Calculated properties

| Crystal | Case | Method | Remark | Result |
|---|---|---|---|---|
| cubic CdTe | complex of a substitutional Ag impurity at the Cd site and a substitutional Na impurity at the Cd site | HSE06 hybrid DFT | - | net spin moment (charge 0) 0 μB; net spin moment (charge -2) 0 μB |
| α-GaN | complex of a substitutional Fe impurity at the Ga site and F in an interstitial position | HSE06 hybrid DFT | Fe_Ga–F_i can rearrange into a lower defect | net spin moment (charge 0) 4 μB; net spin moment (charge -1) 5 μB |